| compound | system | functional | remark | core-level O 1s binding energy (from the vacuum level of the adsorbate-free surface, calibrated to one measured line) [eV] | core-level O 1s binding-energy shift (relative to the substrate's own line) [eV] |
|---|---|---|---|---|---|
| clean a-Al$_{2}$O$_{3}$ slab | O atom (in C2H3O2; bonded to C; accepting an H bond from O) of reacted acetic acid (split into C2H3O2 (on Al) and H (on O)), θ = 0.90 nm⁻² | HSE06 ΔSCF on r²SCAN+rVV10 geometries | one small patch, and a learned potential made the glass; other products may be lower | 537.58 | 0.75 |